LC-ωPBE-D3(BJ)/SMD//B3LYP-D4 predicts that the aqueous cleavage of the Si-O bond of Si(OH)$_{2}$-O in the ring Si(OH)$_{2}$O(SiH$_{2}$O)$_{2}$ (a cluster model of strained SiO$_{2}$) by H$_{3}$PO$_{4}$ with H$_{3}$O⁺ (3 further explicit waters, etchant at 1 mol/L, its parts already together, associative path) (remark: this method missed its lab check; the change with temperature is unreliable) has a log10 of the pseudo-first-order Eyring rate constant per bond in s⁻¹ at 80 °C and 1 mol/L preassociated etchant of 1.6 and a log10 of the pseudo-first-order Eyring rate constant per bond in s⁻¹ at 160 °C and 1 mol/L preassociated etchant of 1.6.

r2SCAN predicts that a Ga atom (bonded to 5 O; 3.34 Å from the defect) at two interstitial H from a split H2 (charge 0; as one H on metal and a hydroxyl; the metals nearest to either H are Zn at 1.7 Å, Zn at 1.7 Å, Zn at 2.3 Å, Ga at 2.4 Å and Ga at 2.6 Å) in low-density a-InGaZnO$_{4}$ model with ρ = 5.53 g·cm⁻³ (remark: such values missed their lab check; a learned potential made the glass) has a NQCC C_Q for Ga-71 of 17.9 MHz and a quadrupole asymmetry parameter η of 0.71.

r2SCAN gives niobium substituting for yttrium in trigonal YOF a Bader charge on Nb for defect charge state q = +2 of 2.86 e, a Bader charge on Nb for defect charge state q = +1 of 2.47 e and a Bader charge on Nb for defect charge state q = 0 of 2.07 e.

RPBE//rev-vdW-DF2 gives IrCl adsorbed on Si-terminated IrSi(011) (axes b < a < c) precovered with 2.5 Cl per nm² (1.57 nm² cell) (remark: the same calculation in rev-vdW-DF2 missed its lab check on clean surfaces) an energy of formation from Ir(s), HCl(g) and H$_{2}$(g) of 0.03 eV and an adsorption energy penalty vs. the clean surface (positive = weaker binding) of 0.03 eV.

rev-vdW-DF2 on r2SCAN+rVV10 geometries gives a lone HCl molecule on free-standing monolayer h-BN with a 13-atom three-ring hole centred on one B, each of its 9 rim atoms carrying one H (remark: r2SCAN+rVV10 missed its lab check on the few such cases measured; partly strain, at r2SCAN+rVV10's lattice constant) a translocation barrier measured from the physisorption minimum of 0.078 eV.

TASK predicts that an O dangling bond (backed by one Si) near the interface of amorphous SiO$_{2}$ on monolayer MoS$_{2}$ (0.7 Å into the amorphous SiO2 from interface 2) (remark: one site in one model; shallow levels aren't counted; includes a wider rearrangement of the stack; the defect moves or rebonds away from this site) has an energetically favored charge state with E$_{F}$ at the top of the valence band of monolayer MoS$_{2}$ of 1 e and a net charge of the most stable defect state when the Fermi level is aligned with the CBM of the MoS$_{2}$ monolayer of -1 e.

r2SCAN gives a Zn atom (bonded to 4 O; 2.35 Å from the defect) at interstitial H (charge +1; as a hydroxyl; nearest metals Zn at 2.3 Å, Zn at 2.4 Å, Zn at 2.6 Å, In at 2.8 Å and Zn at 3.0 Å) in amorphous oxide with a metal composition of In:Ga:Zn = 5:1:3 (remark: not checked against measurements; a learned potential made the glass; without the cell's charged background, about 0.2 eV higher per unit of positive charge; with the core hole its sign may differ) an initial-state contribution to the Zn 1s binding energy shift from the average over Zn atoms in the defect-free film of 0.35 eV and an initial-state contribution to the Zn 1s binding energy shift, referenced to the same atom with no defect present of 0.15 eV.

HSE06 predicts that a P vacancy near the interface between Al$_{2}$O$_{3}$ and In-terminated InP(001) (1.9 Å into the InP from interface 2, the lower cation-terminated (001) face of InP against Al2O3, at a site bonded to 4 In) (remark: one site in one model; this method missed its lab check) has an A$_{iso}$(115In) of the atom with the highest spin population, q = 0 of 5155.4 MHz.